DFT results

## the reaction CCHCHCHC* → CHCHC* + CHC* on Si-terminated TaSi2(10-12)
optB88-vdW//rev-vdW-DF2 results
remark: not checked against measurements; the surface itself rearranges
reaction energy (each species adsorbed separately): -0.72 eV

## a-HfO2, one N2 molecule, site of lowest insertion energy in one supercell, nearest atom of the unperturbed glass 1.96 Å from its center, tightest contact N–O 2.23 Å
r2SCAN+rVV10 results
remark: not checked against measurements; a learned potential made the glass; for the intact gas, which may also react with the glass
solution energy (from the free gas, negative if bound): 1.63 eV
zero-point correction to the solution energy: 0.10 eV

## Sn–N bond cleavage in Sn(OH)3-NHSn(OH)3 (a cluster model of an oxidized tin nitride surface) by HCl in aqueous solution, 3 additional explicit water molecules, 1 M preassociated etchant, incoming ligand binds to the metal first
r2SCAN-D4/SMD//B3LYP-D4 results
remark: this method missed its lab check; the metal has fewer neighbors than in many solids, so may react far more easily than its film; the metal may hold too few waters; ωB97M-V's barriers on metals are below measured ones; forms with a further bridge, which can be much lower, were left out
Gibbs energy barrier at 25 °C (largest rise from the reactants or any minimum reached first): 54.8 kJ/mol
log10 of the Eyring rate per bond in s⁻¹ (25 °C, 1 mol/L of preassociated etchant): 3.2

## the gas-phase dissociative ionization e⁻ + SiHClBrI → SiHClBr⁺ + I + 2 e⁻
ωB97M-V//ωB97X-D3(BJ) results
remark: not checked against measurements
thermochemical threshold energy at 0 K: 10.69 eV